Simulation summary

Within PET-OMat-S (machine-learned potential), Mo2N5Ti3 (R-3m) is found to have a Voigt–Reuss–Hill shear modulus of 112.0 GPa, an aggregate Young's modulus Y (VRH) of 298.3 GPa, a C11 of 435.1 GPa, a C12 of 193.9 GPa, a C13 of 245.9 GPa and a C33 of 407.3 GPa.
Within GGA-PBE, PbZnSeTe (R3m) is found to have a theoretical density of 5.886 g/cm3, a ⟨dNN⟩ of 2.720 Å, a unit-cell edge length a of 4.206 Å, a c-axis length of 26.47 Å and a mean bond length between the Pb site and its 4 nearest neighbours of 3.152 Å.
Within GFN1-xTB (tight binding), ordered In0.5Ga0.5N (P3m1) (+1% [11-20] uniaxial strain) is found to have a cell volume per atom of 15.0 Å3/atom.
Cd6SSe5 (Cm) was studied in GGA-PBE, where its ΔHf equals -0.62 eV atom⁻¹.
Within GGA-PBE, Lu2ZnS4 (Fd-3m) (on the lattice of Lu2CdS4) is found to have a hole effective mass mh* harmonically averaged over directions of 0.459 m_0, a Voigt–Reuss–Hill shear modulus of 30.58 GPa, an aggregate Young's modulus Y (VRH) of 75.93 GPa, a C11 of 84.61 GPa and a C12 of 31.10 GPa.
Within LDA, Ni2GeSi (P21/m) (-1.2% biaxial strain in the (001) plane) is found to have a density of states N(E) averaged over approximately EF ± 0.2 eV of 0.282 states/eV per atom.
Cd3Ga2O8Sn (Cm) was studied in GGA-PBE (remark: doubtful), where its hole effective mass mh* harmonically averaged over directions equals 1.567 m_0.
Within LDA, a freestanding sheet of ordered Sn0.5Ge0.5STe0.25Se0.75 (under an in-plane biaxial strain of +1.6%) (remark: doubtful) is found to have a vacuum work function of 5.93 eV.